[RPBE ΔSCF on r2SCAN+rVV10 geometries] clean Co(0001), surface Co atom (bonded to 9 Co, and to Br of the adsorbate; level with the adsorbate-free surface's top heavy atom; one of 8 alike) beside reacted SiBr4 (split into BrSi (on Co) and 3 × Br (on Co)), surface concentration Γ = 1.19 nm⁻² (remark: its lab check passed, but had no case like this; other products may be lower; about the mean of a spin-split line): Co 2p3/2 relative binding energy (substrate line set to zero) = -0.19 eV